Relaxed structures from a DFT study of Ru substituting for Sc at the Σ3 (112)[1-10] symmetric tilt grain boundary in L12 Al3Sc

They can include metastable forms and reference structures, such as a clean host or a free molecule. Learned potentials proposed many of the starting structures, and made any amorphous part.

A periodic cell (Al180RuSc59), relaxed in r2SCAN with the first 40 atoms held:
240
Lattice="11.5587 7.0782 0 -11.5587 7.0782 0 0 0 25.6101" pbc="T T T"
Sc 0 2.244 0.125
Sc 0 9.322 0.125
Al -7.167 4.613 0.354
Al -4.392 4.613 0.354
Al 4.392 4.613 0.354
Al 7.167 4.613 0.354
Al -1.486 4.699 0.416
Al 1.485 4.699 0.416
Al -1.486 11.777 0.416
Al 1.485 11.777 0.416
Sc -2.957 2.21 0.86
Sc 2.957 2.21 0.86
Al -5.78 9.195 0.866
Al 5.779 9.195 0.866
Sc -2.957 9.288 0.86
Sc 2.957 9.288 0.86
Al -10.169 7.025 1.826
Al -1.39 7.025 1.826
Al 1.39 7.025 1.826
Al 10.169 7.025 1.826
Al -7.186 6.944 1.862
Al -4.374 6.944 1.862
Al 4.373 6.943 1.862
Al 7.185 6.943 1.862
Al -5.78 4.835 23.697
Sc -2.883 4.805 23.654
Sc 2.883 4.805 23.654
Al 5.779 4.835 23.697
Sc -2.883 11.883 23.654
Sc 2.883 11.883 23.654
Al 0 4.733 23.753
Al 0 11.811 23.753
Al -9.997 7.127 24.718
Al -1.562 7.127 24.718
Al 1.562 7.127 24.718
Al 9.997 7.127 24.718
Al -7.208 7.172 24.718
Al -4.351 7.172 24.718
Al 4.351 7.172 24.718
Al 7.208 7.172 24.718
Al 2.9 4.558 2.748
Al -2.901 11.639 2.75
Sc -5.78 4.552 2.781
Al -2.9 4.563 2.752
Sc 0 4.606 2.782
Sc 5.779 4.553 2.779
Al 2.9 11.634 2.751
Sc -0.001 11.685 2.784
Al -1.427 2.206 3.421
Al 1.422 2.207 3.423
Al -1.423 9.287 3.426
Al 1.422 9.287 3.423
Al -7.225 9.265 3.477
Al -4.337 9.27 3.484
Al 4.335 9.264 3.481
Al 7.226 9.266 3.481
Sc -8.68 6.943 4.364
Al -5.782 6.945 4.359
Sc 2.885 6.944 4.364
Al 5.782 6.939 4.363
Sc 8.676 6.945 4.37
Sc -2.883 6.955 4.38
Al 0 6.968 4.361
Al -0.004 14.037 4.365
Al -7.229 4.583 5.24
Al -4.329 4.59 5.238
Al -1.448 4.6 5.235
Al 1.444 4.596 5.231
Al 4.334 4.583 5.237
Al 7.229 4.584 5.238
Al -1.452 11.669 5.242
Al 1.437 11.67 5.238
Al -2.881 2.227 5.998
Sc -0.006 2.225 5.989
Al 2.878 2.228 5.992
Sc -5.78 9.288 6.011
Al -2.885 9.304 6.035
Sc -0.012 9.307 6.006
Al 2.879 9.306 5.995
Sc 5.786 9.284 6.004
Al -10.129 6.927 6.89
Al -7.245 6.922 6.867
Al -4.326 6.934 6.879
Al 1.443 6.938 6.877
Al 4.333 6.918 6.873
Al 7.241 6.908 6.881
Al 10.111 6.917 6.903
Al -1.45 6.952 6.902
Al -5.784 4.549 7.759
Al 5.78 4.54 7.775
Sc -2.897 4.59 7.794
Al -0.003 4.578 7.76
Sc 2.898 4.573 7.784
Sc -2.896 11.645 7.801
Al -0.019 11.626 7.806
Sc 2.873 11.644 7.798
Al -1.434 2.196 8.481
Al 1.423 2.204 8.483
Al -7.227 9.263 8.475
Al -4.332 9.268 8.498
Al 1.413 9.287 8.499
Al 4.344 9.259 8.466
Al 7.239 9.251 8.469
Al -1.474 9.29 8.582
Sc -5.797 6.901 9.323
Al -8.669 6.917 9.392
Sc 0.023 6.924 9.396
Al 2.914 6.923 9.386
Sc 5.794 6.892 9.357
Al -2.912 6.973 9.417
Sc -0.02 13.985 9.444
Al 8.659 6.854 9.468
Al -1.523 4.705 10.42
Al 1.491 4.667 10.39
Al 1.478 11.716 10.433
Al -7.184 4.634 10.496
Al -4.343 4.668 10.55
Al 7.218 4.536 10.608
Al 4.387 4.612 10.553
Al -1.605 11.571 10.645
Ru -3.07 9.229 10.72
Sc -2.875 2.241 10.841
Sc 2.875 2.242 10.838
Sc 2.924 9.319 10.835
Al -0.005 2.323 10.935
Al -5.769 9.241 10.86
Al 0.006 9.347 10.947
Al 5.801 9.296 10.881
Al -10.007 7.033 11.917
Al -7.19 6.989 11.915
Al -4.334 7.035 11.887
Al 1.577 7.04 11.908
Al 4.372 6.977 11.922
Al 7.228 6.962 11.917
Al 10.009 7.008 11.938
Al -1.59 7.116 11.862
Sc 0.001 4.875 12.935
Al -4.336 9.618 13.023
Al -1.593 9.613 13
Sc 0.05 11.961 13.039
Al -7.141 9.575 13.11
Al 4.416 9.559 13.146
Al 7.183 9.569 13.145
Al -1.474 2.406 13.205
Al 1.483 2.41 13.204
Al 1.513 9.474 13.18
Sc -2.957 4.928 13.608
Al 5.79 4.972 13.586
Sc 2.958 4.879 13.667
Al -5.772 4.972 13.66
Sc -2.944 12.009 13.702
Sc 2.975 11.955 13.66
Al -1.409 7.223 14.547
Al -10.142 7.167 14.632
Al 1.381 7.163 14.619
Al 10.185 7.179 14.644
Al -4.37 7.265 14.605
Al -7.181 7.248 14.655
Al 4.371 7.236 14.655
Al 7.188 7.245 14.661
Al 2.916 2.528 15.535
Al -2.891 2.555 15.531
Sc -5.758 9.632 15.525
Al -2.892 9.609 15.454
Sc -0.015 9.586 15.506
Al 2.902 9.605 15.537
Sc 0.011 2.501 15.574
Sc 5.789 9.616 15.576
Al -4.326 4.917 16.241
Al -1.408 4.92 16.157
Al 1.434 4.888 16.204
Al -1.422 11.966 16.219
Al 1.422 11.963 16.2
Al -7.216 4.901 16.263
Al 4.343 4.896 16.265
Al 7.232 4.901 16.269
Al -5.77 7.231 17.136
Sc -2.88 7.235 17.119
Al -0.001 7.218 17.124
Sc 2.884 7.214 17.147
Al 0.008 0.123 17.152
Sc -8.666 7.215 17.156
Al 5.783 7.217 17.151
Sc 8.678 7.226 17.154
Al -1.441 2.491 18.017
Al 1.452 2.483 18.018
Al -7.216 9.57 18.011
Al -4.33 9.572 18.002
Al -1.436 9.565 17.99
Al 1.442 9.564 17.997
Al 4.335 9.567 18.02
Al 7.23 9.574 18.024
Al 2.884 4.846 18.78
Sc -5.774 4.867 18.787
Al -2.877 4.856 18.771
Sc 0.001 4.852 18.759
Sc 5.784 4.862 18.793
Al -2.877 11.925 18.782
Sc 0.004 11.923 18.776
Al 2.885 11.925 18.783
Al -4.321 7.224 19.645
Al -10.114 7.209 19.668
Al -7.222 7.224 19.653
Al -1.441 7.212 19.653
Al 1.435 7.213 19.657
Al 4.327 7.221 19.655
Al 7.234 7.222 19.657
Al 10.123 7.212 19.667
Al 0.002 2.48 20.547
Al -5.774 9.577 20.538
Al 0 9.552 20.535
Al 5.782 9.583 20.549
Sc -2.891 2.485 20.562
Sc 2.897 2.483 20.562
Sc -2.891 9.561 20.554
Sc 2.895 9.563 20.557
Al -7.225 4.873 21.271
Al -4.324 4.877 21.264
Al -1.433 4.853 21.272
Al 1.432 4.85 21.274
Al 4.332 4.87 21.271
Al 7.232 4.869 21.27
Al -1.431 11.923 21.279
Al 1.432 11.925 21.278
Sc -5.776 7.218 22.134
Sc 5.78 7.216 22.134
Sc 0.002 0.106 22.206
Al -8.653 7.21 22.186
Al -2.9 7.21 22.179
Sc 0 7.186 22.203
Al 2.903 7.21 22.185
Al 8.656 7.21 22.185
Al -1.493 2.386 23.176
Al 1.493 2.387 23.175
Al -1.494 9.465 23.172
Al 1.495 9.465 23.175
Al -7.2 9.496 23.288
Al -4.357 9.498 23.279
Al 4.36 9.497 23.285
Al 7.199 9.498 23.282

A periodic cell (Al180RuSc59), relaxed in r2SCAN with the first 40 atoms held:
240
Lattice="11.5587 7.0782 0 -11.5587 7.0782 0 0 0 25.6101" pbc="T T T"
Sc 0 2.244 0.125
Sc 0 9.322 0.125
Al -7.167 4.613 0.354
Al -4.392 4.613 0.354
Al 4.392 4.613 0.354
Al 7.167 4.613 0.354
Al -1.486 4.699 0.416
Al 1.485 4.699 0.416
Al -1.486 11.777 0.416
Al 1.485 11.777 0.416
Sc -2.957 2.21 0.86
Sc 2.957 2.21 0.86
Al -5.78 9.195 0.866
Al 5.779 9.195 0.866
Sc -2.957 9.288 0.86
Sc 2.957 9.288 0.86
Al -10.169 7.025 1.826
Al -1.39 7.025 1.826
Al 1.39 7.025 1.826
Al 10.169 7.025 1.826
Al -7.186 6.944 1.862
Al -4.374 6.944 1.862
Al 4.373 6.943 1.862
Al 7.185 6.943 1.862
Al -5.78 4.835 23.697
Sc -2.883 4.805 23.654
Sc 2.883 4.805 23.654
Al 5.779 4.835 23.697
Sc -2.883 11.883 23.654
Sc 2.883 11.883 23.654
Al 0 4.733 23.753
Al 0 11.811 23.753
Al -9.997 7.127 24.718
Al -1.562 7.127 24.718
Al 1.562 7.127 24.718
Al 9.997 7.127 24.718
Al -7.208 7.172 24.718
Al -4.351 7.172 24.718
Al 4.351 7.172 24.718
Al 7.208 7.172 24.718
Al -2.901 4.563 2.741
Al 2.904 4.562 2.741
Al -2.899 11.639 2.745
Al 2.901 11.64 2.744
Sc -5.781 4.554 2.776
Sc 0.001 4.607 2.775
Sc 5.783 4.555 2.775
Sc 0.001 11.684 2.776
Al -1.425 2.21 3.405
Al 1.426 2.211 3.407
Al -1.422 9.288 3.41
Al 1.424 9.29 3.411
Al -7.22 9.268 3.469
Al -4.334 9.27 3.472
Al 4.335 9.269 3.471
Al 7.221 9.269 3.47
Al 0.001 6.97 4.347
Al 0.002 14.042 4.348
Al -5.779 6.946 4.354
Al 5.78 6.947 4.355
Sc -8.674 6.95 4.357
Sc -2.885 6.952 4.354
Sc 2.887 6.951 4.353
Sc 8.676 6.952 4.357
Al -7.227 4.592 5.229
Al -4.336 4.593 5.221
Al -1.445 4.603 5.211
Al 1.449 4.602 5.21
Al 4.341 4.592 5.222
Al 7.231 4.592 5.227
Al -1.441 11.681 5.222
Al 1.445 11.68 5.222
Al -2.884 2.232 5.979
Sc 0.001 2.232 5.959
Al 2.888 2.232 5.98
Sc -5.771 9.293 5.998
Al -2.877 9.311 5.988
Sc 0.001 9.318 5.974
Al 2.88 9.312 5.988
Sc 5.774 9.293 5.998
Al -10.117 6.938 6.868
Al -7.227 6.924 6.863
Al -4.325 6.931 6.861
Al -1.437 6.946 6.856
Al 1.442 6.945 6.855
Al 4.328 6.93 6.86
Al 7.23 6.925 6.862
Al 10.12 6.939 6.868
Sc -2.901 4.581 7.741
Al 0.002 4.586 7.708
Sc 2.905 4.58 7.74
Al -5.783 4.562 7.752
Al 5.787 4.562 7.751
Sc -2.887 11.656 7.772
Al 0.003 11.666 7.753
Sc 2.891 11.655 7.774
Al -1.439 2.216 8.451
Al 1.444 2.215 8.45
Al -7.216 9.265 8.462
Al -4.32 9.269 8.483
Al -1.427 9.283 8.48
Al 1.433 9.283 8.481
Al 4.323 9.267 8.481
Al 7.219 9.266 8.462
Sc -5.77 6.918 9.345
Sc 5.773 6.919 9.343
Al -8.651 6.921 9.384
Al -2.896 6.905 9.387
Sc 0.002 6.936 9.385
Al 2.9 6.904 9.386
Al 8.655 6.921 9.383
Sc 0.001 14.032 9.403
Al -1.514 4.636 10.251
Al 1.52 4.638 10.251
Al -1.494 11.744 10.395
Al 1.499 11.742 10.397
Al -7.208 4.627 10.512
Al -4.365 4.623 10.464
Al 4.371 4.621 10.454
Al 7.213 4.626 10.505
Sc -2.891 2.24 10.824
Sc 2.894 2.241 10.826
Al 0.001 2.326 10.877
Al -5.772 9.289 10.894
Sc -2.863 9.285 10.86
Sc 2.866 9.283 10.862
Al 5.775 9.288 10.894
Al 0.001 9.353 10.962
Al -4.31 6.93 11.93
Al 4.311 6.929 11.931
Al -7.199 6.979 11.915
Al 7.202 6.976 11.914
Al -10.023 7.058 11.916
Al 10.025 7.057 11.915
Al -1.457 6.85 11.987
Al 1.459 6.85 11.986
Ru 0.002 4.538 12.19
Sc 0.001 11.91 12.937
Al -7.191 9.615 13.139
Al 7.194 9.614 13.138
Al -1.423 2.518 13.172
Al 1.425 2.516 13.174
Al -1.463 9.426 13.224
Al 1.466 9.426 13.226
Al -4.394 9.538 13.154
Al 4.398 9.539 13.154
Sc -2.856 4.903 13.693
Sc 2.853 4.902 13.695
Al -5.752 4.993 13.667
Al 5.755 4.995 13.669
Sc -2.955 11.97 13.651
Sc 2.957 11.968 13.652
Al -10.174 7.191 14.614
Al 10.175 7.194 14.613
Al 7.185 7.258 14.65
Al -4.368 7.236 14.681
Al -1.413 7.181 14.701
Al 1.414 7.18 14.702
Al 4.371 7.236 14.682
Al -7.183 7.258 14.65
Al -2.871 2.556 15.521
Al 2.872 2.557 15.524
Sc 0 2.534 15.591
Sc -5.792 9.636 15.573
Al -2.902 9.609 15.551
Sc 0 9.556 15.6
Al 2.903 9.607 15.552
Sc 5.794 9.635 15.572
Al -1.42 11.968 16.199
Al 1.422 11.97 16.198
Al -7.219 4.913 16.267
Al -4.335 4.91 16.287
Al -1.442 4.882 16.329
Al 1.441 4.883 16.327
Al 4.335 4.909 16.288
Al 7.22 4.914 16.267
Al 0.001 0.131 17.142
Sc -8.682 7.228 17.144
Sc 8.682 7.229 17.144
Al -5.787 7.227 17.156
Sc -2.89 7.223 17.19
Al 0 7.202 17.198
Sc 2.89 7.222 17.19
Al 5.787 7.227 17.156
Al -1.445 2.488 18.04
Al 1.444 2.487 18.041
Al -7.232 9.58 18.029
Al -4.338 9.575 18.035
Al -1.446 9.567 18.041
Al 1.445 9.566 18.043
Al 4.337 9.575 18.034
Al 7.23 9.579 18.03
Al -2.886 4.846 18.81
Al 2.886 4.846 18.809
Sc -5.786 4.866 18.808
Sc 0 4.851 18.833
Sc 5.785 4.866 18.808
Al -2.88 11.932 18.788
Sc 0.001 11.931 18.777
Al 2.88 11.933 18.788
Al -10.118 7.21 19.671
Al -7.237 7.225 19.663
Al -4.334 7.227 19.673
Al -1.442 7.221 19.698
Al 1.44 7.22 19.7
Al 4.335 7.227 19.672
Al 7.237 7.226 19.663
Al 10.118 7.213 19.67
Sc -2.894 2.486 20.576
Al -0.001 2.475 20.564
Sc 2.893 2.484 20.577
Al -5.781 9.582 20.558
Sc -2.897 9.567 20.578
Al 0 9.562 20.567
Sc 2.896 9.566 20.579
Al 5.779 9.582 20.558
Al -1.436 4.85 21.296
Al 1.434 4.85 21.297
Al -7.232 4.878 21.277
Al -4.334 4.873 21.282
Al 4.335 4.872 21.283
Al 7.233 4.878 21.274
Al -1.432 11.93 21.282
Al 1.431 11.931 21.281
Sc -5.782 7.218 22.144
Sc 5.782 7.219 22.144
Sc 0 0.108 22.212
Al -8.656 7.211 22.192
Al -2.905 7.214 22.198
Sc 0 7.187 22.224
Al 2.904 7.214 22.198
Al 8.655 7.211 22.191
Al -1.495 2.387 23.185
Al 1.494 2.387 23.185
Al -1.496 9.467 23.188
Al 1.495 9.467 23.188
Al -7.2 9.497 23.293
Al -4.36 9.499 23.296
Al 4.358 9.498 23.298
Al 7.198 9.5 23.294

A periodic cell (Al180RuSc59), relaxed in r2SCAN with the first 40 atoms held:
240
Lattice="11.5587 7.0782 0 -11.5587 7.0782 0 0 0 25.6101" pbc="T T T"
Sc 0 2.244 0.125
Sc 0 9.322 0.125
Al -7.167 4.613 0.354
Al -4.392 4.613 0.354
Al 4.392 4.613 0.354
Al 7.167 4.613 0.354
Al -1.486 4.699 0.416
Al 1.485 4.699 0.416
Al -1.486 11.777 0.416
Al 1.485 11.777 0.416
Sc -2.957 2.21 0.86
Sc 2.957 2.21 0.86
Al -5.78 9.195 0.866
Al 5.779 9.195 0.866
Sc -2.957 9.288 0.86
Sc 2.957 9.288 0.86
Al -10.169 7.025 1.826
Al -1.39 7.025 1.826
Al 1.39 7.025 1.826
Al 10.169 7.025 1.826
Al -7.186 6.944 1.862
Al -4.374 6.944 1.862
Al 4.373 6.943 1.862
Al 7.185 6.943 1.862
Al -5.78 4.835 23.697
Sc -2.883 4.805 23.654
Sc 2.883 4.805 23.654
Al 5.779 4.835 23.697
Sc -2.883 11.883 23.654
Sc 2.883 11.883 23.654
Al 0 4.733 23.753
Al 0 11.811 23.753
Al -9.997 7.127 24.718
Al -1.562 7.127 24.718
Al 1.562 7.127 24.718
Al 9.997 7.127 24.718
Al -7.208 7.172 24.718
Al -4.351 7.172 24.718
Al 4.351 7.172 24.718
Al 7.208 7.172 24.718
Al -2.899 4.577 2.749
Al 2.901 4.579 2.748
Sc -5.779 4.57 2.784
Sc 0.002 4.622 2.785
Sc 5.78 4.571 2.785
Al -2.899 11.66 2.752
Sc 0.002 11.703 2.787
Al 2.902 11.658 2.751
Al -1.42 2.226 3.417
Al 1.421 2.228 3.418
Al -1.423 9.306 3.41
Al 1.425 9.307 3.412
Al -7.222 9.287 3.477
Al -4.335 9.29 3.478
Al 4.337 9.288 3.477
Al 7.225 9.288 3.478
Sc -8.676 6.98 4.368
Al -5.781 6.975 4.363
Sc -2.884 6.979 4.364
Al 0.002 6.995 4.354
Sc 2.887 6.977 4.362
Al 5.782 6.975 4.364
Sc 8.677 6.982 4.37
Al 0.001 14.074 4.365
Al -7.225 4.628 5.242
Al -4.33 4.626 5.235
Al -1.442 4.636 5.23
Al 1.445 4.634 5.23
Al 4.335 4.627 5.238
Al 7.229 4.63 5.242
Al -1.442 11.721 5.24
Al 1.444 11.72 5.239
Al -2.877 2.269 6.01
Sc 0 2.273 6
Al 2.879 2.269 6.009
Sc -5.783 9.335 6.014
Sc 5.786 9.335 6.014
Al -2.883 9.353 5.997
Sc 0 9.355 5.98
Al 2.885 9.354 5.995
Al -10.121 6.99 6.894
Al -7.238 6.979 6.879
Al -4.331 6.977 6.868
Al -1.439 6.992 6.871
Al 1.442 6.99 6.87
Al 4.334 6.976 6.869
Al 7.242 6.981 6.882
Al 10.123 6.992 6.896
Al -5.777 4.615 7.767
Sc -2.889 4.637 7.765
Al 0.001 4.645 7.756
Sc 2.893 4.635 7.765
Al 5.781 4.616 7.768
Sc -2.89 11.72 7.793
Al 0.001 11.726 7.773
Sc 2.893 11.718 7.79
Al -1.435 2.281 8.528
Al 1.435 2.278 8.524
Al -7.241 9.332 8.509
Al -4.335 9.325 8.486
Al 4.336 9.326 8.484
Al 7.243 9.336 8.515
Al -1.434 9.351 8.485
Al 1.434 9.352 8.483
Sc -5.785 6.976 9.348
Al -8.663 6.999 9.422
Al -2.906 6.983 9.387
Sc 0.001 7.018 9.396
Al 2.908 6.982 9.384
Sc 5.787 6.978 9.351
Al 8.664 7.005 9.428
Sc -0.001 14.099 9.443
Al -1.478 4.726 10.359
Al 1.484 4.727 10.356
Al -1.505 11.828 10.435
Al 1.501 11.822 10.422
Al -7.19 4.688 10.499
Al -4.349 4.691 10.482
Al 4.353 4.691 10.483
Al 7.191 4.692 10.508
Sc -2.851 2.332 10.945
Sc 2.855 2.326 10.93
Al -5.792 9.349 10.912
Sc -2.888 9.386 10.856
Sc 2.881 9.387 10.852
Al 5.786 9.351 10.91
Al 0 2.378 11.043
Al -0.003 9.462 10.953
Al -7.224 7.01 11.928
Al -4.37 7.01 11.912
Al 4.37 7.015 11.911
Al 7.234 7.016 11.931
Al -1.559 7.062 11.898
Al 1.56 7.066 11.896
Al -10.026 7.089 11.974
Al 10.039 7.101 11.996
Sc 0.008 4.869 12.912
Sc 0.003 11.939 12.976
Al -7.164 9.511 13.212
Al -4.378 9.539 13.18
Al -1.481 9.458 13.23
Al 1.478 9.46 13.23
Al 4.37 9.541 13.174
Al 7.144 9.511 13.212
Al -1.354 2.468 13.428
Al 1.4 2.453 13.378
Sc -3.004 4.876 13.574
Sc 3.011 4.892 13.57
Al -5.802 4.936 13.677
Al 5.802 4.933 13.671
Sc -2.952 11.952 13.668
Sc 2.952 11.95 13.672
Al -1.391 7.08 14.612
Al 1.394 7.086 14.611
Al -10.176 7.134 14.665
Al -7.198 7.196 14.676
Al -4.368 7.191 14.66
Al 4.367 7.194 14.657
Al 7.192 7.197 14.675
Al 10.187 7.168 14.686
Al -2.891 2.442 15.553
Al 2.868 2.462 15.566
Sc -0.005 9.487 15.591
Sc -5.771 9.558 15.601
Al -2.893 9.562 15.556
Al 2.882 9.567 15.558
Sc 5.749 9.561 15.599
Ru 0.194 2.159 15.752
Al -1.335 4.649 15.996
Al 1.367 4.696 16.031
Al -4.303 4.822 16.245
Al 4.301 4.826 16.246
Al -1.407 11.919 16.202
Al 1.404 11.912 16.203
Al -7.231 4.849 16.284
Al 7.227 4.842 16.274
Sc -2.871 7.138 17.136
Al 0 7.078 17.086
Sc 2.87 7.143 17.139
Al -0.004 0.066 17.159
Sc 8.658 7.139 17.175
Sc -8.677 7.153 17.172
Al -5.776 7.161 17.159
Al 5.772 7.169 17.159
Al -1.407 2.425 17.939
Al 1.435 2.427 18.002
Al -7.238 9.516 18.026
Al -4.328 9.514 18.034
Al -1.442 9.497 18.024
Al 1.439 9.497 18.025
Al 4.323 9.519 18.036
Al 7.244 9.513 18.018
Al -2.859 4.765 18.743
Sc -5.753 4.806 18.784
Sc 0.004 4.79 18.751
Al 2.87 4.777 18.755
Sc 5.763 4.813 18.785
Al -2.884 11.863 18.786
Sc 0.002 11.874 18.777
Al 2.887 11.869 18.789
Al -1.433 7.147 19.644
Al 1.432 7.149 19.649
Al -4.319 7.174 19.649
Al -10.122 7.171 19.664
Al -7.223 7.176 19.659
Al 4.32 7.179 19.652
Al 7.225 7.182 19.659
Al 10.126 7.177 19.653
Al 0 2.442 20.507
Al -5.778 9.546 20.548
Al -0.001 9.516 20.545
Sc 2.891 2.449 20.557
Sc -2.889 2.451 20.55
Sc -2.889 9.521 20.558
Sc 2.886 9.523 20.562
Al 5.778 9.547 20.55
Al -7.222 4.837 21.273
Al -4.321 4.838 21.267
Al -1.428 4.809 21.273
Al 1.429 4.813 21.275
Al 4.325 4.839 21.27
Al 7.226 4.839 21.271
Al -1.432 11.895 21.281
Al 1.431 11.896 21.281
Sc -5.775 7.195 22.137
Sc 5.777 7.196 22.134
Sc -0.001 0.093 22.194
Al -8.654 7.194 22.185
Al -2.9 7.187 22.179
Sc -0.001 7.16 22.197
Al 2.899 7.188 22.179
Al 8.653 7.196 22.184
Al -1.498 2.381 23.172
Al 1.495 2.38 23.172
Al -1.491 9.456 23.167
Al 1.491 9.454 23.17
Al -7.198 9.492 23.278
Al -4.359 9.491 23.272
Al 4.358 9.49 23.27
Al 7.196 9.494 23.273
